DFT results

Calculations on a layer of atomic H on the Ir(111) surface (15.5 H atoms/nm²) with rev-vdW-DF2 (remark: this method missed its lab check on pure metals) yield a mean adsorption energy per H atom (H taken from gaseous ½ H2, negative if exothermic) of -0.38 eV.
Calculations on a layer of atomic H on the Al/Ni-terminated NiAl(110) surface (10.0 H atoms/nm²) with r²SCAN+rVV10 on rescaled rev-vdW-DF2 geometries (remark: the same calculation in rev-vdW-DF2 missed its lab check on pure metals) yield a mean adsorption energy per H atom (H taken from gaseous ½ H2, negative if exothermic) of -0.36 eV.
Calculations on a layer of atomic H on the stepped Mo(321) surface (14.4 H atoms/nm²) with r²SCAN+rVV10 on rescaled rev-vdW-DF2 geometries (remark: the same calculation in rev-vdW-DF2 missed its lab check on pure metals) yield a mean adsorption energy per H atom (H taken from gaseous ½ H2, negative if exothermic) of -0.75 eV.
With rev-vdW-DF2, we obtain for a layer of atomic H on the Pt(111) surface (14.8 H atoms/nm²) (remark: this method missed its lab check on pure metals) a mean adsorption energy per H atom (H taken from gaseous ½ H2, negative if exothermic) of -0.39 eV.